Calculated properties

Within harmonic transition-state theory on optB88-vdW//rev-vdW-DF2, the TiCl2* + H* → TiCl* + HCl* step on the (100) surface of TiN with mixed N/Ti termination (remark: the same calculation in rev-vdW-DF2 missed its lab check on barriers; the saddle is only one stage's, and another may be higher; freeing the products takes more than this barrier; DFT didn't follow the whole path; a reactant or product has no intact minimum) is found to have a log10 of the forward rate coefficient in s⁻¹ per surface site at 200 °C, for unit coverages of the reactants of -16.0, a log10 of the forward rate coefficient in s⁻¹ per surface site at 300 °C, for unit coverages of the reactants of -10.6 and a log10 of the forward rate coefficient in s⁻¹ per surface site at 400 °C, for unit coverages of the reactants of -6.9.

Within ωB97X-D3(BJ), gaseous CoF2(NH2)⁺ (sextet, cation of: amidodifluorocobalt) (remark: a ground state's spin is unsure) is found to have a distance from central Co to ligand F of 1.684 Å, a Co–N interatomic distance of 2.000 Å, a fluorine–cobalt–fluorine angle of 148 deg and a F-Co-N bond angle of 106 deg.

An N atom (in C10H23MoN3; bonded to C and Mo; accepting an H bond from O; one of 2 alike) of the adsorbed product of the step O-Mo(NtBu)2(NMe2)* + O → O-Mo(NtBu)2(NMeCH2)* + OH (earlier: Mo(NtBu)2(NMe2)2 binds at O-H and loses NMe2 as HNMe2) on α-cristobalite SiO2(101) with 4.9 Q³ silanols/nm² (surface coverage 0.61 nm⁻²) was studied in PBEsol ΔSCF on r2SCAN+rVV10 geometries (remark: its lab check passed, but had no case like this; the product may have lower forms), where its nitrogen 1s ionisation energy referred to the adsorbate-free surface's vacuum level after calibration against a single measured line equals 402.89 eV.

Lithium diffusion by exchange with a vacancy in HfN (hafnium nitride) (Fm-3m, cubic) (substitutional on the Hf site, paired with V_Hf) was studied in optB86b-vdW on r2SCAN geometries (remark: not checked against measurements; activation energies built on it missed their lab check), where its barrier to long-range 3D migration equals 3.67 eV and its E_saddle,max (solute hops) − E_min (solute–vacancy pair) equals 1.45 eV.